Simulation summary

| formula | symmetry | case | theory | result |
|---|---|---|---|---|
| ordered AlP$_{0.5}$As$_{0.5}$ | R3m, no. 160 | - | PBEsol | transverse elastic wave velocity in the polycrystal 3.720 km/s; Debye temperature Θ$_{D}$ from the average sound velocity 442.6 K |
| SnGe5Si2 | R3m | +0.75% biaxial strain in the (0001) plane | LDA | near-Fermi-level density of states (DOS, window half-width ≈ 0.2 eV) 0.031 states/eV per atom; strain-induced change in total energy 1.239 meV per atom; average in-plane stress (σ$_{xx}$ + σ$_{yy}$)/2 (tensile > 0) 1.222 GPa |
| AlCu | P-6m2, no. 187 | (0001) in-plane biaxial strain of +2.4%, no out-of-plane cell relaxation | PBEsol+D3(BJ)-ATM | lowest zone-center optical phonon frequency (negative if imaginary) 180.0 cm^-1 |
| ordered Ge$_{0.5}$Si$_{0.5}$O$_{2}$ | P2$_{1}$2$_{1}$2, no. 18 | - | PBEsol | heat of formation -2.24 eV per atom |